TiIrPdCu [F-43m] by DFT-r2SCAN → Fermi-level density of states 0.26 per eV per atom
full-Heusler MnFe2Si by DFT-r2SCAN → Fermi-level density of states 0.58 per eV per atom
Co6MoTa [Pmm2, no. 25] by DFT-r2SCAN → Fermi-level density of states 0.54 per eV per atom
Fe4Ru8GaSi3 [R-3m] by DFT-r2SCAN → Fermi-level density of states 0.64 per eV per atom